First-principles data

PBEsol gives rhombohedral AuSr2As (R3m, no. 160) (remark: doubtful: the gap is so narrow that the bands may be inverted) an electron effective mass of 0.38 electron masses.
rSCAN predicts that trigonal Hf3S5Te (P31m, no. 157) has an electron effective mass of 0.59 electron masses.
PBEsol gives orthorhombic HfNa2K2Te4 (C222, no. 21) an electron effective mass of 1.10 electron masses.
TASK predicts that rhombohedral PbB2ZrS6 (R-3, no. 148) has an electron effective mass of 0.53 electron masses.
r2SCAN gives tetragonal Al2CuPSe2 (I-4m2, no. 119) (remark: doubtful) an electron effective mass of 0.51 electron masses.
GFN1-xTB (tight binding) gives B7N4P3 (I-4m2) (remark: doubtful) an electron effective mass of 2.03 electron masses.
HSE06 gives PbHg2ZnTe4 (Pmm2) an electron effective mass of 0.18 electron masses.
PBEsol predicts that orthorhombic Cu2LiNaBr4 (I222, no. 23) (remark: doubtful: it relaxed to a cell whose proportions differ from the given one's by over 8%) has an electron effective mass of 0.59 electron masses.
PBEsol gives monoclinic CaSrO4 (C2, no. 5) an electron effective mass of 1.15 electron masses.
SCAN gives tetragonal KRb3O2 (P-4m2, no. 115) an electron effective mass of 0.37 electron masses.
r2SCAN gives orthorhombic VK3S2Se2 (Cmm2, no. 35) an electron effective mass of 3.87 electron masses.
r2SCAN+D4 predicts that trigonal Sr2SeH2 (P-3m1, no. 164) has an electron effective mass of 0.58 electron masses.
MS0 predicts that monoclinic HfRbCsCl2I4 (Cm, no. 8) (remark: doubtful) has an electron effective mass of 1.67 electron masses.
SCAN+rVV10 predicts that monoclinic In2Li2TeSe3 (C2, no. 5) has an electron effective mass of 0.23 electron masses.
r2SCAN predicts that rhombohedral NaCsS (R-3m, no. 166) has an electron effective mass of 0.36 electron masses.
r2SCAN-L gives CsRbPb2Br6 (Pmn21) an electron effective mass of 0.70 electron masses.
TASK predicts that MgHgSi2Sb4 (I-4) (remark: doubtful) has an electron effective mass of 0.14 electron masses.
PBEsol predicts that cubic Zn4RhSc (F-43m, no. 216) has an electron effective mass of 1.74 electron masses.
r2SCAN gives tetragonal sodium hydrogen selenate (NaHSeO4) (I-4, no. 82) an electron effective mass of 0.53 electron masses.
LDA predicts that monoclinic Zn3AsCl3 (Pm, no. 6) has an electron effective mass of 0.20 electron masses.
LDA predicts that KGaO2 (P63/mmc) has an electron effective mass of 0.33 electron masses.
r2SCAN+D3(BJ) gives orthorhombic I4BrF3 (Imm2, no. 44) an electron effective mass of 0.65 electron masses.
TASK gives K3H2F (P-3m1) an electron effective mass of 0.72 electron masses.
PBEsol predicts that tetragonal Ga5NP4 (I-4, no. 82) has an electron effective mass of 0.11 electron masses.
PBEsol predicts that cubic IrSrNaH6 (F-43m, no. 216) has an electron effective mass of 0.52 electron masses.
HLE17 gives monoclinic Mn3MgSeSTe2 (Pm, no. 6) (remark: not the ground state; doubtful) an electron effective mass of 5.55 electron masses.
SOGGA gives rhombohedral Na3K3Sb2AsH3 (R3, no. 146) an electron effective mass of 0.20 electron masses.
HSE06+D3(BJ) gives trigonal PtSnTiS6 (P3m1, no. 156) an electron effective mass of 0.78 electron masses.
r2SCAN+D3(BJ) gives monoclinic CaSr3SiGeO8 (C2, no. 5) an electron effective mass of 0.43 electron masses.
LDA predicts that cubic PdZrSr2O6 (Fm-3m, no. 225) (remark: doubtful) has an electron effective mass of 0.39 electron masses.
r2SCAN+rVV10 predicts that tetragonal LiNa2SbS4 (P-42m, no. 111) has an electron effective mass of 0.76 electron masses.
PBEsol gives monoclinic Sr2Ag2LiNaS4 (Cm, no. 8) an electron effective mass of 0.21 electron masses.